Simulation summary

Calculations on GeIn2Te4 (No. 166) with SCAN+rVV10 yield a DOS near E_F (about ±0.2 eV) of 0.215 states/eV per atom.